| formula | case | theory | remark | result |
|---|---|---|---|---|
| NH2/NH-terminated a-Si3N4 (4.3 NH2 nm⁻², 4.3 NH nm⁻²) | etch step (*N)SiF3 + HF(g) + HF(g) → *NH + HF(g) + SiF4(g) (HF breaking the last Si-N back bond, with a second HF as the proton's relay; once the site has reacted with 2 HF), Si site with initial Si-F bond lengths of 1.57, 1.58 and 1.59 Å and Si-N of 1.68 Å, cleavage of the 1.68 Å bond, 1.16 nm² surface cell | RPBE//r2SCAN+rVV10 | not checked against measurements; a better way to the gas may need less; its edge-sharing tetrahedra may be unusually reactive; one patch of a glass that a learned potential made; one site of one small amorphous model; the by-product is still bonded; the reference surface relaxed to a lower form; the surface is metastable, as it has a lower form | product desorption energy (total for both gas molecules) -0.59 eV |
| amorphous HfO2 slab with an areal density of 6.7 OH per nm² | etch step *Hf + *OH + HF(g) + NH3(g) → *Hf-F + H2O(g) + NH3(g) (HF turning OH into H2O, with NH3 as the proton's relay), 1.19 nm^2 surface supercell | rev-vdW-DF2//r2SCAN+rVV10 | not checked against measurements; a better way to the gas may need less; one patch of a glass that a learned potential made; the product is barely a minimum | ΔE_des for both gaseous products 1.80 eV |
| H-terminated Ge(111) (one H per surface Ge atom) | etch step (*Ge)GeF3 + HF(g) + H2O(g) → *GeH + GeF4(g) + H2O(g) (HF breaking the last Ge-Ge back bond, with H2O as the proton's relay; once the site has reacted with 2 HF), supercell cross-section 1.25 nm² | rev-vdW-DF2//r2SCAN+rVV10 | not checked against measurements; a better way to the gas may need less; may include the relief of strain in an etched pit; other bonds change too; the product probably lies well above its usual form | product desorption energy (total for both gas molecules) 0.88 eV |